DFT results

Crystal	Space group	System	Theory	Remark	Result
ordered ZnSe$_{0.25}$S$_{0.75}$	No. 215	Li at an interstitial site, an ordered alloy, with the pure elements as reservoirs	rev-vdW-DF2 with HSE06 band edges	a lower state may be missing; not checked against measurements	formation energy for E$_{F}$ in the middle of the band gap -0.79 eV; thermodynamically stable charge state at E$_{F}$ = E$_{VBM}$ + E$_{g}$/2 1 e
silicon	-	Be at an interstitial site, charge +1, spin 1/2, about D3d symmetry, nucleus: Si with 4 Si at 2.35 to 2.36 Å, 5.25 Å from the atom with the most spin, mean of 6 alike	HSE06	the isotropic part lacks core polarization	²⁹Si Fermi contact term -9.02 MHz; ²⁹Si anisotropic hyperfine parameter b (with A∥ = a + 2b) -0.31 MHz
amorphous In-Ga-Zn oxide (In:Ga:Zn = 1:4:1)	-	O atom (of a hydroxyl; neighbours Ga at 2.08 Å (which has 5 O), In at 2.18 Å (5 O), In at 2.38 Å (6 O); H at 0.989 Å; 0.99 Å from the defect) at interstitial H (charge +1; as a hydroxyl; nearest metals Ga at 2.4 Å, Zn at 2.5 Å, In at 2.6 Å, In at 2.8 Å and Zn at 3.4 Å), 1 eV broadening, energy scale calibrated to ZnO's measured peak	r2SCAN with a full core hole	such values missed their lab check; a learned potential made the glass	O K-edge onset energy (σ = 0.25 Mb) 533.77 eV; E$_{centroid}$ (O K-edge XAS, 528–548 eV) 539.29 eV; 1st peak energy in O K-XANES (of 3 peaks) 536.3 eV; O K-edge photoabsorption peak location (no. 2 of 3) 537.9 eV; energy of the 3rd of 3 peaks in the O K-edge XAS spectrum 539.6 eV
H$_{3}$O⁺-promoted acid hydrolysis of the Si–N bond at the SiF$_{2}$-NH unit of the silicon nitride model ring SiF$_{2}$NH(SiH$_{2}$NH) in water	-	3 further explicit waters, etchant at 1 mol/L, direct path with no adduct	ωB97M-V/C-PCM//B3LYP-D4	this method missed its lab check; no saddle was found, so a constrained structure stands in for it	Gibbs energy at 25 °C of the activated complex (forming Si···O, breaking Si···N, transfer of H) minus that of the isolated reactants 35.4 kJ mol⁻¹
aluminum nitride	-	complex formed by a vacant N site and a Zn atom occupying an Al lattice site, charge +1, spin 1/2, about Cs symmetry, nucleus: Zn with 3 N at 1.95 to 1.97 Å, part of the defect, 3.38 Å from the atom with the most spin	r2SCAN on HSE06 geometries	the isotropic part lacks core polarization	⁶⁷Zn isotropic hyperfine interaction A$_{iso}$ -2.60 MHz; axial hyperfine parameter b(⁶⁷Zn) (where A∥ = a + 2b) 5.16 MHz
ordered Ga$_{0.875}$Al$_{0.125}$As	No. 216	Sn atom occupying an As lattice site, an ordered alloy, on the 16e site with 4 Ga neighbours at a mean 2.46 Å	DD-RSH-CAM	spin-orbit coupling matters here, and is left out; may be too deep; this method missed its lab check	trap level E$_{t}$ − E$_{v}$ (−1/0) 0.50 eV; trap depth E$_{c}$ − E$_{t}$ (−1/0) 1.21 eV
elementary step NH$_{3}$* → NH$_{2}$* + H* on Ir(211) precovered with 1.6 cyclopentadienyl groups per nm²	-	1.82 nm² cell	r2SCAN+rVV10//rev-vdW-DF2	the same calculation in rev-vdW-DF2 missed its lab check on clean surfaces' barriers; the clean surface's cell may differ in width	change in transition-state energy from the clean surface, with both energies relative to the gas 0.44 eV
reaction AlH3(N(CH3)3)* → AlH2(N(CH3)3)* + H* on Al/Ni-terminated NiAl(110) precovered with 1.2 iPr-dad per nm²	-	1.64 nm² cell, iPr-dad: 1,4-diisopropyl-1,4-diazabutadiene	harmonic transition-state theory on rev-vdW-DF2	this method missed its lab check on clean surfaces' barriers; may be too fast, as any rise to the separated fragments isn't counted	log10 k$_{fwd}$ (s⁻¹) at 200 °C 12.7; log10 k$_{fwd}$ (s⁻¹) at 300 °C 12.8; log10 k$_{fwd}$ (s⁻¹) at 400 °C 12.9; base-10 logarithm of the reaction probability per incident gas molecule at 300 °C, if not blocked by the layer 0.0
Ir substituting for one Si atom at a depth of 5.0 Å in Ni/Si-terminated NiSi(010)	-	axes b < a < c	rev-vdW-DF2	-	vertical position of Ir above the clean surface's outermost atoms -4.82 Å; distance of Ir from the ideal lattice position 0.35 Å; r(Ir–nearest Si) 2.43 Å; r(Ir–nearest Ni) 2.44 Å; Bader net atomic charge Q(Ir) -0.69 e; largest atomic displacement in the host lattice 0.48 Å
a-Ga-Zn-O (cation ratio Ga:Zn = 1:1)	-	O atom (bonded to 1 Ga and 2 Zn; 3.09 Å from the defect) at interstitial H (charge -1; as H on metal; nearest metals Zn at 1.6 Å, Zn at 1.8 Å, Ga at 2.8 Å, Zn at 2.9 Å and Zn at 2.9 Å)	HSE06 on r2SCAN geometries	such values missed their lab check; a learned potential made the glass; usually not the lowest form at this charge	¹⁷O quadrupole coupling C_Q (eQV_zz/h) 3.70 MHz
hydroxylated m-HfO$_{2}$($\bar{1}$11) surface with 2.3 nm⁻² terminal and 2.3 nm⁻² bridging OH	-	reaction O-ZrCl3* + H2O → O-ZrCl2(OH)* + HCl (co-reactant's ligand exchange; following O-H* + ZrCl4 → O-ZrCl3* + HCl; the grafted Zr is bonded to two O and one OH of the surface), 1.31 nm² cell	transition-state theory on rev-vdW-DF2//r2SCAN+rVV10	r2SCAN+rVV10 missed its lab check on barriers; a higher saddle may lie on the way; the barrier may be largely the molecule's release from another site; the products lie above the transition state	log10(r/s⁻¹) per free site from the gas at 1 Torr and 300 °C 1.3; log10(r/s⁻¹) per free site from the gas at 1 Torr and 400 °C 1.6; log10 of the rate constant (s⁻¹) for reaction from the adsorbed state at 100 °C -5.3; log10 of the rate constant (s⁻¹) for reaction from the adsorbed state at 200 °C -1.3; log10 of the rate constant (s⁻¹) for reaction from the adsorbed state at 300 °C 1.4; log10 of the rate constant (s⁻¹) for reaction from the adsorbed state at 400 °C 3.2
β-ZrF4(100)	-	ligand transfer F* + SiFCl3 → Cl* + SiF2Cl2, which hands Cl to a top Zr atom (originally bonded to 6 F), 1.54 nm² cell	rev-vdW-DF2//r2SCAN+rVV10	not checked against measurements	binding energy of the reactant on the surface before reaction (negative if bound) -0.50 eV; energy change from the separated reactants to the products as adsorbed, desorption not included -0.34 eV; ΔE (separated reactants → separated products, most stable surface structure found) -0.22 eV
cubic yttrium(III) oxide	-	Nb atom occupying an Y lattice site, on the 8a site with 6 O neighbours at a mean 2.28 Å	DD-RSH-CAM	this charge state isn't settled	nearest-neighbor Nb-O distance (charge state -3) 2.27 Å; distance of the Nb atom from the lattice site, charge -3 0.22 Å
SiF$_{4}$ on Pt(111)	-	-	rev-vdW-DF2	-	adsorption zero-point energy difference, adsorbed minus free state 0.02 eV; sum of net atomic Bader charges over the adsorbate -0.04 e; ΔΦ upon adsorption (1 adsorbate per 1.29 nm²) -0.06 eV; harmonic ν$_{max}$ of the adsorbate 983 cm-1
cobalt disilicide	No. 225	Sc atom occupying a Co lattice site, rich limits set by the pure elements or spontaneous vacancies, ignoring other compounds	PBEsol on r2SCAN geometries	not checked against measurements	defect formation energy of dissolved Sc, Co-rich chemical potentials, bulk Sc reference 3.21 eV; defect formation energy of dissolved Sc, Si-rich chemical potentials, bulk Sc reference 1.47 eV
Sr/Hf co-doped rocksalt AlN with 4.17% Sr and 4.17% Hf on the cation sites	-	stress-free, one quasi-random Al44Sr2Hf2N48 cell	r2SCAN+rVV10	-	average Bader charge of Al 2.53 e; average Bader charge of Hf 2.42 e; average Bader charge of Sr 1.35 e; average Bader charge of N -2.48 e
O interstitial in amorphous In-Ga-Zn-O (In:Ga:Zn = 4:1:1)	-	at a site where it rests at charge 0 as a peroxide ion, with O bonded to Ga at 2.00 Å, In at 2.26 Å, Zn at 2.30 Å, and O bonded to Zn at 1.99 Å, Ga at 2.03 Å, In at 2.28 Å, Fermi level at the conduction band minimum, against ½O2	HSE06	a learned potential made the glass; not checked against measurements, and a related check on crystals missed; one site in one model; includes a lasting rearrangement of the glass	formation energy of the defect in the 0 charge state 1.21 eV; formation energy of the defect in the -2 charge state -0.87 eV
boron substituted on an Si site at the coincidence interface of Pnma NiSi(010) with Ta-terminated TaN(0001) in the WC structure	-	one solute atom per 1.42 nm², matched at 5:19 surface cells, rotated by 7.4°, TaN strained by 3.5% and -3%	PBEsol	not checked against measurements; an idealized interface, with no sites tried inside the TaN; the solute relaxes over 1 Å off that site	solute binding energy at the most stable site relative to a substitutional site in bulk NiSi, negative if bound -0.66 eV
tantalum diboride	No. 191	Ga diffusion by exchange with a vacancy, on Ta's site, paired with a vacancy of Ta	optB86b-vdW on r2SCAN geometries	not checked against measurements	solute–vacancy binding energy (positive = attractive) 0.26 eV
La-doped layered hexagonal Zn$_{0.67}$Mg$_{0.33}$O with charge-compensating cation vacancies (La on 8.33%, vacancies on 4.17% of cation sites), layers held flat	-	stress-free, one quasi-random Zn26Mg16La4O48 cell	HSE06 on r2SCAN+rVV10 geometries	not checked against measurements	E$_{VBM}$ − E$_{VBM}$(wurtzite), aligned at the anions 0.35 eV; conduction band edge position relative to the wurtzite conduction band edge, aligned at the anions 0.04 eV
amorphous InGaZnO4 with 6.9 OH per nm²	-	reaction O-H* + InCp → O-In* + CpH (first ligand exchange), 1.16 nm² cell	RPBE//r2SCAN+rVV10	not checked against measurements; one patch of a glass that a learned potential made	E(separated products) − E(separated reactants) -0.22 eV; net energy change for adsorption plus surface reaction, starting from separated reactants and excluding product desorption 0.11 eV; desorption energy E$_{des}$ of the gaseous product -0.33 eV
a-Ga-Zn-O (cation ratio Ga:Zn = 1:5)	-	O atom (bonded to 4 Zn; 2.78 Å from the defect) at an O vacancy holding one H (charge -1; as H on metal; the missing O was bonded to 2 Ga and 1 Zn; nearest metals Ga at 1.4 Å, Ga at 1.6 Å, Zn at 1.7 Å, Zn at 3.2 Å and Zn at 3.3 Å)	HSE06 on r2SCAN geometries	such values missed their lab check; a learned potential made the glass; it may ionize in a larger cell; metals trap two of the electrons, and in HSE06 such forms are almost never as stable as charge +1	¹⁷O quadrupole coupling C_Q (eQV_zz/h) 1.69 MHz
β-gallia	-	Ag atom occupying a Ga lattice site, charge +1, spin 1/2, on the Ga site with 6 O at a mean 2.00 Å, about C1 symmetry, nucleus: Ag with 6 O at 1.98 to 2.22 Å, part of the defect, 2.15 Å from the atom with the most spin	PBEsol on HSE06 geometries	transition-metal guests' couplings missed their lab check; the orbital term is left out, and may be large	b(¹⁰⁷Ag) (A∥ = a + 2b) -21.2 MHz
α-quartz SiO2(10-10) with 7.6 vicinal silanols per nm²	-	etch step (*O)2SiF2 + HF(g) + H2O(g) → (*O)SiF3 + *OH + H2O(g) (HF breaking the Si-O back bond, with H2O as the proton's relay; once the site has reacted with 1 HF), 1.31 nm² cell	HSE06-D3(BJ)//r2SCAN+rVV10 with a ωB97M-V cluster correction	r2SCAN+rVV10 missed its lab check on barriers; a lower path may exist	intrinsic activation barrier (referenced to the adsorbed reactants) 1.21 eV; saddle-point energy relative to the separated-reactant asymptote 0.02 eV; activation energy of the reverse reaction starting from the adsorbed products 0.27 eV